Calculated properties

Task: estimate the r²SCAN+rVV10 result for the added Co atom (originally bonded to 4 Cl) carrying 2 Br (the surface has 2 Cl fewer) on CoCl2(10-14) with a single extra CoCl2 formula unit (surface area of 1.49 nm² per cell).
Answer: Bader partial charge on the cobalt atom 1.00 e, net Bader charge of all ligands -1.00 e, outward displacement Δz of the cobalt atom 0.24 angstrom, minimum bond length of the Co atom to the surface 2.31 angstrom and residual coordination number of the Co atom to the surface 2